Computed values

formula & space group & case & expt. & theory & result \\
\hline
LiYZr$_{15}$O$_{30}$ & P1 & - & - & r2SCAN meta-GGA & density 5.62 g cm⁻³; decomposition energy ΔE$_{d}$ (compound minus competing phases) 76 meV per atom; atomization energy per atom 7.31 eV atom⁻¹ \\
tellurium (Te) & R$\bar{3}$m & non-spin-polarized & Te (P3121): cohesive energy 196.73 kJ/mol (enthalpy of atomization at 298 K); Te (metallic, P3121): density 6.25 g/cm³ (293 K) & r2SCAN+rVV10 & density 6.65 g cm⁻³; atomization energy per atom 2.44 eV atom⁻¹; density of states at the Fermi level 0.539 per eV per atom \\
BiGeBO$_{5}$ & P3$_{1}$ & - & - & r2SCAN meta-GGA & density 6.58 g cm⁻³; atomization energy per atom 5.21 eV atom⁻¹ \\
tetragonal Ga2Ta8CsSb4 & #123 & - & - & r2SCAN meta-GGA & density 10.18 g cm⁻³; decomposition energy ΔE$_{d}$ (compound minus competing phases) 91 meV per atom; atomization energy per atom 5.56 eV atom⁻¹; density of states at the Fermi level 0.66 per eV per atom \\
V$_{2}$Ni$_{3}$Si & P6$_{3}$/mmc & - & - & r2SCAN meta-GGA & density 7.26 g cm⁻³; atomization energy per atom 5.09 eV atom⁻¹; density of states at the Fermi level 0.459 per eV per atom \\
ScAl(BO$_{3}$)$_{2}$ & R$\bar{3}$ & - & - & r2SCAN meta-GGA & density 3.53 g cm⁻³; decomposition energy ΔE$_{d}$ (compound minus competing phases) -1 meV per atom; atomization energy per atom 6.80 eV atom⁻¹ \\
K$_{3}$Mg$_{3}$SbAs$_{2}$ & Cmme & - & - & r2SCAN+rVV10 & density 3.03 g cm⁻³; decomposition energy ΔE$_{d}$ (compound minus competing phases) 9 meV per atom; atomization energy per atom 2.71 eV atom⁻¹ \\
Cu$_{4}$Be & I4/mmm & - & - & r2SCAN meta-GGA & density 8.15 g cm⁻³; decomposition energy ΔE$_{d}$ (compound minus competing phases) 12 meV per atom; density of states at the Fermi level 0.28 per eV per atom \\
Os$_{2}$Ir$_{5}$Al$_{8}$ & Cmmm & - & - & r2SCAN meta-GGA & density 12.82 g cm⁻³; decomposition energy ΔE$_{d}$ (compound minus competing phases) 24 meV per atom; atomization energy per atom 6.26 eV atom⁻¹; density of states at the Fermi level 0.09 per eV per atom \\
KIrPtSi$_{2}$ & I$\bar{4}$m2 & - & - & r2SCAN meta-GGA & density 7.81 g cm⁻³; atomization energy per atom 5.16 eV atom⁻¹; density of states at the Fermi level 0.187 per eV per atom \\
C-type yttria & - & - & density 5061 kg/m³ (single crystal, 300 K), cohesive energy 7.2726 eV per atom (cubic, 0 K) & r2SCAN meta-GGA & density 5.02 g cm⁻³; atomization energy per atom 7.22 eV atom⁻¹ \\
Be2TeO5 & C2/c & - & - & r2SCAN meta-GGA & density 4.80 g cm⁻³; decomposition energy ΔE$_{d}$ (compound minus competing phases) 137 meV per atom; atomization energy per atom 4.87 eV atom⁻¹ \\
TiNbCN & P4/mmm & - & - & r2SCAN meta-GGA & density 6.63 g cm⁻³; decomposition energy ΔE$_{d}$ (compound minus competing phases) 67 meV per atom; atomization energy per atom 7.10 eV atom⁻¹; density of states at the Fermi level 0.38 per eV per atom \\
Cu3O2(O2) & P-1 & - & - & r2SCAN+U+rVV10 & density 6.25 g cm⁻³ \\
LiIrPd$_{3}$Zn$_{3}$ & R$\bar{3}$m & - & - & r2SCAN meta-GGA & density 10.99 g cm⁻³; decomposition energy ΔE$_{d}$ (compound minus competing phases) 9 meV per atom; atomization energy per atom 3.69 eV atom⁻¹; density of states at the Fermi level 0.18 per eV per atom \\
LiAgAu2Ti2O6 & C2/m & - & - & r2SCAN meta-GGA & density 7.95 g cm⁻³; decomposition energy ΔE$_{d}$ (compound minus competing phases) -2 meV per atom; atomization energy per atom 5.17 eV atom⁻¹ \\
NaGdAg3Ir3(SO4)8 & C2 & - & - & r2SCAN meta-GGA & density 5.07 g cm⁻³; decomposition energy ΔE$_{d}$ (compound minus competing phases) 31 meV per atom; atomization energy per atom 4.45 eV atom⁻¹ \\
Hf$_{5}$C$_{3}$Bi$_{2}$ & I4/mmm & - & - & r2SCAN meta-GGA & density 11.90 g cm⁻³; decomposition energy ΔE$_{d}$ (compound minus competing phases) 80 meV per atom; atomization energy per atom 6.62 eV atom⁻¹; density of states at the Fermi level 0.43 per eV per atom \\
Sr3CrO5 & P4/ncc & - & - & r2SCAN meta-GGA & density 4.76 g cm⁻³; decomposition energy ΔE$_{d}$ (compound minus competing phases) 15 meV per atom; atomization energy per atom 5.40 eV atom⁻¹ \\
BaThW$_{4}$Si$_{4}$C$_{2}$ & P4/mmm & - & - & r2SCAN meta-GGA & density 10.22 g cm⁻³; decomposition energy ΔE$_{d}$ (compound minus competing phases) 78 meV per atom; atomization energy per atom 6.45 eV atom⁻¹; density of states at the Fermi level 0.36 per eV per atom \\
MnFe$_{14}$Ge & Cmmm & - & - & r2SCAN meta-GGA & density 7.92 g cm⁻³; decomposition energy ΔE$_{d}$ (compound minus competing phases) 37 meV per atom; atomization energy per atom 4.53 eV atom⁻¹; density of states at the Fermi level 0.64 per eV per atom \\
Ba$_{2}$PtZnC$_{6}$ & P$\bar{6}$m2 & - & - & r2SCAN+rVV10 & density 6.27 g cm⁻³; decomposition energy ΔE$_{d}$ (compound minus competing phases) -16 meV per atom; atomization energy per atom 6.19 eV atom⁻¹; density of states at the Fermi level 0.30 per eV per atom \\
CsZr$_{3}$InSb$_{4}$ & P6/mmm & - & - & r2SCAN+rVV10 & density 6.34 g cm⁻³; atomization energy per atom 4.10 eV atom⁻¹; density of states at the Fermi level 0.263 per eV per atom \\
Ti$_{2}$Sb$_{3}$S$_{4}$ & P2$_{1}$/m & - & - & r2SCAN+D4 & density 4.65 g cm⁻³; decomposition energy ΔE$_{d}$ (compound minus competing phases) 36 meV per atom; density of states at the Fermi level 0.26 per eV per atom \\